| Compound | Space group | System | Functional | Result | lab value |
|---|---|---|---|---|---|
| triclinic Cu5V2O10 | P-1, No. 2 | - | r2SCAN+U+rVV10 | volumetric mass density 4.80 g cm⁻³; energy above the convex hull of competing phases 32 meV/atom | Cu5V2O10 (stoiberite, P21/c): density 4.96 g/cm³ (calculated from X-ray cell) |
| tetragonal Li2ScIn2 | I4/mmm, No. 139 | - | r²SCAN | volumetric mass density 4.84 g cm⁻³; energy above the convex hull of competing phases 23 meV/atom; atomization energy per atom 2.81 eV per atom; density of states at the Fermi energy 0.38 per eV per atom | - |
| monoclinic Cd3O2Cl2 | P21/c, No. 14 | - | r2SCAN+rVV10 | volumetric mass density 5.73 g cm⁻³; energy above the convex hull of competing phases 4 meV/atom; atomization energy per atom 3.12 eV per atom | - |
| orthorhombic Tl2CuNbS4 | Fddd, No. 70 | - | r²SCAN | volumetric mass density 5.47 g cm⁻³; energy above the convex hull of competing phases 6 meV/atom; atomization energy per atom 4.05 eV per atom | - |
| K2SnS2 | P21/c | - | r2SCAN+rVV10 | volumetric mass density 2.79 g cm⁻³; energy above the convex hull of competing phases 46 meV/atom; atomization energy per atom 3.38 eV per atom | - |
| tetragonal PrRh2Zn4 | I4/mmm, No. 139 | - | r²SCAN | volumetric mass density 8.96 g cm⁻³; energy above the convex hull of competing phases 83 meV/atom; density of states at the Fermi energy 0.44 per eV per atom | - |
| CaCu5-type YFe5 | P6/mmm, No. 191 | - | r²SCAN | volumetric mass density 6.82 g cm⁻³; energy above the convex hull of competing phases 21 meV/atom; atomization energy per atom 4.57 eV per atom; density of states at the Fermi energy 0.81 per eV per atom | - |
| SrPd3O6 | Cmmm | - | r²SCAN | volumetric mass density 6.89 g cm⁻³; energy above the convex hull of competing phases -2 meV/atom; atomization energy per atom 4.21 eV per atom | - |
| monoclinic Li3Ni4SbO8 | C2/m, No. 12 | - | r2SCAN+U | volumetric mass density 5.60 g cm⁻³; energy above the convex hull of competing phases 38 meV/atom | - |
| cubic Li2AuGa | F-43m, No. 216 | - | r²SCAN | volumetric mass density 7.93 g cm⁻³; energy above the convex hull of competing phases -27 meV/atom; atomization energy per atom 2.88 eV per atom; density of states at the Fermi energy 0.28 per eV per atom | - |
| tetragonal Ra2AuScO4 | P4/mmm, No. 123 | - | r²SCAN | volumetric mass density 8.55 g cm⁻³; energy above the convex hull of competing phases -68 meV/atom; atomization energy per atom 5.38 eV per atom | - |
| monoclinic CuGe2Sb3 | Cc, No. 9 | - | r²SCAN | volumetric mass density 5.73 g cm⁻³; energy above the convex hull of competing phases 68 meV/atom; atomization energy per atom 3.15 eV per atom; density of states at the Fermi energy 0.07 per eV per atom | - |
| triclinic ZnNi3B4O10 | P1, No. 1 | - | r2SCAN+U | volumetric mass density 4.35 g cm⁻³; energy above the convex hull of competing phases 19 meV/atom | - |
| orthorhombic V5B6 | Cmmm, No. 65 | - | r2SCAN+rVV10 | volumetric mass density 5.61 g cm⁻³; energy above the convex hull of competing phases 4 meV/atom; atomization energy per atom 6.58 eV per atom; density of states at the Fermi energy 0.34 per eV per atom | - |
| tetragonal Y2BiO2 | I4/mmm, No. 139 | - | PBEsol | volumetric mass density 7.08 g cm⁻³; energy above the convex hull of competing phases -80 meV/atom; density of states at the Fermi energy 0.12 per eV per atom | - |
| Pb6GeO8 | F-43m | - | r2SCAN+rVV10 | volumetric mass density 7.80 g cm⁻³; energy above the convex hull of competing phases 26 meV/atom; atomization energy per atom 4.42 eV per atom | - |
| tetragonal Ta3Mo4 | I4/mmm, No. 139 | - | r²SCAN | volumetric mass density 13.33 g cm⁻³; energy above the convex hull of competing phases 0 meV/atom; atomization energy per atom 6.83 eV per atom; density of states at the Fermi energy 0.47 per eV per atom | - |
| monoclinic Ca2Zn3Ga | Cm, No. 8 | - | r²SCAN | volumetric mass density 4.63 g cm⁻³; energy above the convex hull of competing phases -3 meV/atom; atomization energy per atom 2.31 eV per atom; density of states at the Fermi energy 0.38 per eV per atom | - |
| orthorhombic Ca7Pt24SbO48 | Cmmm, No. 65 | nonmagnetic calculation | r²SCAN | volumetric mass density 10.16 g cm⁻³; atomization energy per atom 4.79 eV per atom; density of states at the Fermi energy 0.144 per eV per atom | - |
| cubic PdAl | P213, No. 198 | - | r²SCAN | volumetric mass density 7.70 g cm⁻³; energy above the convex hull of competing phases -92 meV/atom; atomization energy per atom 4.77 eV per atom; density of states at the Fermi energy 0.25 per eV per atom | PdAl (rhombohedral, R-3): density 7.75 g/cm³ (298 K, X-ray density, X-ray diffraction) |
| triclinic La5ThTaO12 | P1, No. 1 | nonmagnetic calculation | r²SCAN | volumetric mass density 7.12 g cm⁻³; atomization energy per atom 7.29 eV per atom | - |
| triclinic Hg7Cd8IrSe8S8 | P1, No. 1 | - | r2SCAN+rVV10 | volumetric mass density 6.60 g cm⁻³; energy above the convex hull of competing phases 116 meV/atom; atomization energy per atom 2.59 eV per atom; density of states at the Fermi energy 0.02 per eV per atom | - |
| Fe5Ni | Cmmm | - | r²SCAN | volumetric mass density 8.07 g cm⁻³; energy above the convex hull of competing phases 8 meV/atom; atomization energy per atom 4.70 eV per atom; density of states at the Fermi energy 0.53 per eV per atom | - |
| trigonal BaSrAu2Bi2 | P-3m1, No. 164 | - | r2SCAN+rVV10 | volumetric mass density 9.36 g cm⁻³; energy above the convex hull of competing phases -4 meV/atom; atomization energy per atom 3.69 eV per atom; density of states at the Fermi energy 0.04 per eV per atom | - |